Q: What does r2SCAN+rVV10 give for a Ga atom (in C2H6Ga; bonded to 2 C, and to Si of the surface) of the adsorbed product of the step Si-H* + GaMe3 → Si-GaMe2* + CH4 on H-terminated Si0.5Ge0.5(100)-(2×1) (one H per dimer atom) (coverage 0.82 per nm²) (remark: one random arrangement of the alloy; the product may have lower forms)?
A: The bond length Ga-C is 1.96 Å, the bond length Ga-Si (to the surface) is 2.40 Å and the height above the adsorbate-free surface's top heavy atom is 2.2 Å.